DFT results

With r²SCAN, we obtain for GaTi₂ (P6₃/mmc, no. 194) (P = 7.5 GPa) a mean density of states in a window of roughly ±0.2 eV centred on EF of 1.016 states/eV per atom.
Calculations on Co₃Fe₂Pt₃ (P-4m2, no. 115) (+1.6% (001) biaxial strain) with AM05 yield a mean density of states in a window of roughly ±0.2 eV centred on EF of 0.848 states/eV per atom, a spin polarization P close to the Fermi level of -41.57 %, a maximum local spin moment of 2.939 μB, an E_strained − E_unstrained of 5.578 meV atom⁻¹ and a mean in-plane stress (negative in compression) of 4.310 GPa.